Computed values

F adatom on Al-terminated Al3Ti(110) was studied in optB88-vdW//rev-vdW-DF2 (remark: the same calculation in rev-vdW-DF2 missed its lab check on binding energies), where its adsorption Gibbs free energy ΔG_ads(T, p) at T = 200 °C and p = 10 Pa, harmonic approximation equals -4.39 eV, its adsorption Gibbs free energy ΔG_ads(T, p) at T = 300 °C and p = 10 Pa, harmonic approximation equals -4.18 eV and its adsorption Gibbs free energy ΔG_ads(T, p) at T = 400 °C and p = 10 Pa, harmonic approximation equals -3.97 eV. Within optB88-vdW//rev-vdW-DF2, TaI4 adsorbed on N-terminated ε-TaN(10-11) (remark: the same calculation in rev-vdW-DF2 missed its lab check on binding energies; some starts fell apart, so it may be short-lived) is found to have an adsorption Gibbs free energy ΔG_ads(T, p) at T = 200 °C and p = 10 Pa, harmonic approximation of -4.02 eV, an adsorption Gibbs free energy ΔG_ads(T, p) at T = 300 °C and p = 10 Pa, harmonic approximation of -3.73 eV and an adsorption Gibbs free energy ΔG_ads(T, p) at T = 400 °C and p = 10 Pa, harmonic approximation of -3.44 eV. CF2O(ads) on Mo(110) was studied in optB88-vdW//rev-vdW-DF2 (remark: the same calculation in rev-vdW-DF2 missed its lab check on binding energies; some starts fell apart, so it may be short-lived), where its adsorption Gibbs free energy ΔG_ads(T, p) at T = 200 °C and p = 10 Pa, harmonic approximation equals -0.27 eV, its adsorption Gibbs free energy ΔG_ads(T, p) at T = 300 °C and p = 10 Pa, harmonic approximation equals -0.01 eV and its adsorption Gibbs free energy ΔG_ads(T, p) at T = 400 °C and p = 10 Pa, harmonic approximation equals 0.24 eV. Within optB88-vdW//rev-vdW-DF2, CH3I adsorbed on CoSi(100) exposing both Co and Si atoms (remark: the same calculation in rev-vdW-DF2 missed its lab check on binding energies) is found to have an adsorption Gibbs free energy ΔG_ads(T, p) at T = 200 °C and p = 10 Pa, harmonic approximation of 0.09 eV, an adsorption Gibbs free energy ΔG_ads(T, p) at T = 300 °C and p = 10 Pa, harmonic approximation of 0.31 eV and an adsorption Gibbs free energy ΔG_ads(T, p) at T = 400 °C and p = 10 Pa, harmonic approximation of 0.53 eV. Within r2SCAN+rVV10//rev-vdW-DF2, CH3Cl adspecies on the Si termination of C54 TiSi2(111) (remark: the same calculation in rev-vdW-DF2 missed its lab check on binding energies) is found to have an adsorption Gibbs free energy ΔG_ads(T, p) at T = 200 °C and p = 10 Pa, harmonic approximation of 0.75 eV, an adsorption Gibbs free energy ΔG_ads(T, p) at T = 300 °C and p = 10 Pa, harmonic approximation of 0.97 eV and an adsorption Gibbs free energy ΔG_ads(T, p) at T = 400 °C and p = 10 Pa, harmonic approximation of 1.18 eV. CH2CO(ads) on W(110) was studied in r2SCAN+rVV10//rev-vdW-DF2 (remark: the same calculation in rev-vdW-DF2 missed its lab check on binding energies), where its adsorption Gibbs free energy ΔG_ads(T, p) at T = 200 °C and p = 10 Pa, harmonic approximation equals -1.94 eV, its adsorption Gibbs free energy ΔG_ads(T, p) at T = 300 °C and p = 10 Pa, harmonic approximation equals -1.66 eV and its adsorption Gibbs free energy ΔG_ads(T, p) at T = 400 °C and p = 10 Pa, harmonic approximation equals -1.39 eV. Within RPBE//rev-vdW-DF2, CH3CN adsorbed on CoAl(110) exposing both Al and Co atoms (remark: the same calculation in rev-vdW-DF2 missed its lab check on binding energies) is found to have an adsorption Gibbs free energy ΔG_ads(T, p) at T = 200 °C and p = 10 Pa, harmonic approximation of 0.12 eV, an adsorption Gibbs free energy ΔG_ads(T, p) at T = 300 °C and p = 10 Pa, harmonic approximation of 0.38 eV and an adsorption Gibbs free energy ΔG_ads(T, p) at T = 400 °C and p = 10 Pa, harmonic approximation of 0.64 eV. SiBr3I on Si-terminated tetragonal MoSi2(112) was studied in optB88-vdW//rev-vdW-DF2 (remark: the same calculation in rev-vdW-DF2 missed its lab check on binding energies; an adsorbate has partly split), where its adsorption Gibbs free energy ΔG_ads(T, p) at T = 200 °C and p = 10 Pa, harmonic approximation equals 0.08 eV, its adsorption Gibbs free energy ΔG_ads(T, p) at T = 300 °C and p = 10 Pa, harmonic approximation equals 0.32 eV and its adsorption Gibbs free energy ΔG_ads(T, p) at T = 400 °C and p = 10 Pa, harmonic approximation equals 0.57 eV.